formula & space group & method & remark & energy of mixing from HfO2 and SnO2 in the P42/nmc structure [meV/atom] \\
\hline
HfSnO4 & I41/a & DFT (PBEsol) & doubtful: it includes the strain energy of another functional's geometry & -17.54 \\